We ran PW6B95-D3(BJ)//ωB97X-D3(BJ) on the gas-phase silylation Ni(CH2CHCH2)Cp + SiHCl3 → Ni(SiCl3)Cp + CH3CHCH2 (remark: not checked against measurements; part of the path wasn't followed, so the barrier may be higher) and found that its activation enthalpy at 298 K relative to the separated reactants on the singlet surface is 58.4 kJ/mol.
When the homogeneous gas-phase protolytic reaction between TaH2Cl3 and H2 producing TaH3Cl2 and HCl is calculated with ωB97M-V//ωB97X-D3(BJ) (remark: this method missed its lab check on activation energies; the saddle lies below the separated products), the activation enthalpy at 298 K relative to the separated reactants on the singlet surface is 124.7 kJ/mol.
When the gas-phase ligand exchange TiHCpCl2 + SiH4 → TiH2CpCl + SiH3Cl is calculated with r2SCAN-D4//ωB97X-D3(BJ) (remark: not checked against measurements; the saddle lies below the separated products), the activation enthalpy at 298 K relative to the separated reactants on the singlet surface is 83.5 kJ/mol.
When the gas-phase ligand exchange AlH(CH3CH(CH3)O)(CH3) + SiH4 → AlH2(CH3CH(CH3)O) + SiH3CH3 is calculated with PBE0-D3(BJ)//ωB97X-D3(BJ) (remark: not checked against measurements), the activation enthalpy at 298 K relative to the separated reactants on the singlet surface is 91.9 kJ/mol.